First-principles data

Formula, System, Theory, Au–S nearest-neighbour bond length for charge +1 [Å], Au–S nearest-neighbour bond length for charge 0 [Å], Au–S nearest-neighbour bond length for charge -1 [Å]
cubic ZnS, Au_i, DD-RSH-CAM, 2.27, 2.26, 2.28